[LDA] K2HfTaO6 [No. 123]: DOS near EF (about ±0.2 eV) = 0.532 states/eV per atom
[PBEsol] L10 VPt: DOS near EF (about ±0.2 eV) = 0.669 states/eV per atom, ⟨vF⟩ = 4.729 10⁵ m/s, G_Hill = 156.6 GPa, Hill Young's modulus EH = 393.7 GPa, c11 = 580.4 GPa, c12 = 74.56 GPa
[HSEsol] WRu4NiAl2 [No. 166]: DOS near EF (about ±0.2 eV) = 0.457 states/eV per atom
[LDA (VWN)] MoSi2-type Ti2Pd [No. 139], [100], [001] shear strain component = +2.25%: DOS near EF (about ±0.2 eV) = 0.658 states/eV per atom, ⟨vF⟩ = 4.044 10⁵ m/s
[LDA] LaTeSe2O [No. 129], +2.25% equibiaxial strain in (001): DOS near EF (about ±0.2 eV) = 0.191 states/eV per atom
[optB88-vdW] TaRhCu2Ni2 [No. 44]: DOS near EF (about ±0.2 eV) = 0.662 states/eV per atom
[PBEsol] TaW2Ti4Mo2 [No. 12]: DOS near EF (about ±0.2 eV) = 1.207 states/eV per atom
[revTPSS] CoNiSi [P63/mmc]: DOS near EF (about ±0.2 eV) = 0.724 states/eV per atom